| Crystal | Space group | System | Method | Result |
|---|---|---|---|---|
| AgYCaSrSe4 | No. 10 | -0.8% equibiaxial strain in (001) | r2SCAN meta-GGA | longest distance from Se to its first shell of neighbours 3.078 Å; strain normal to the (001) plane 0.718 % |
| cesium rubidium vanadium nitride CsRbV2N4 | No. 216 | - | DFT (PBEsol) | shear modulus (Hill average) 40.74 GPa; Young's modulus (Hill average) 109.0 GPa; highest zone-centre vibration of the computed cell 1055 cm⁻¹; energy of mixing from RbVN2 and CsVN2 in the I-42d structure 1.938 meV/atom; Poisson's ratio (Hill average) 0.338; longitudinal speed of sound in a polycrystal 6.116 km/s |
| γ-triphosphorus pentanitride | - | -1% [100] uniaxial strain | DFT (PBEsol) | energy relative to the unstrained cell 2.519 meV/atom; uniaxial stress, positive in tension -8.548 GPa |
| zinc-blende MgSe | F-43m | +2.4% biaxial strain in the (001) plane | DFT (PBEsol) | lowest optical phonon at the zone centre (negative if imaginary) 258.0 cm⁻¹; mean lattice thermal conductivity at 300 K 18.42 W/(m K); lattice thermal conductivity across the c axis at 300 K 18.63 W/(m K); lattice thermal conductivity along the c axis at 300 K 18.01 W/(m K); mean lattice thermal conductivity at 300 K with a single isotope of each element 19.74 W/(m K) |